| formula | system | functional | remark | highest phonon wavenumber at q = 0 (without LO–TO splitting) [cm^-1] | lab value |
|---|---|---|---|---|---|
| rhombohedral GeTe | +2% biaxial strain in the (11-20) plane | DFT-PBEsol | without LO-TO splitting | 131 | unstrained GeTe (rhombohedral, R3m): highest zone-centre phonon 123 cm⁻¹ (A1 mode, Raman) |